Computed values

formula & symmetry & method & incompressibility [GPa] \\
\hline
PbTlLi$_{2}$ & Fm-3m, cubic & GGA-PBEsol & 34 \\